Simulation summary

diffusion of zinc along a Σ7 (321)[-111] symmetrical tilt grain boundary in face-centered cubic aluminum; GGA-PBEsol (remark: the same calculation in r2SCAN missed its lab check); energy of Zn in the substitutional position above its ground-state configuration there: 0.00 eV; energy difference between the substitutional Zn–vacancy pair on Al sites and the most stable state of Zn there: 0.35 eV; E(Zn interstitial or interstitialcy) − E(most stable Zn state there): 0.25 eV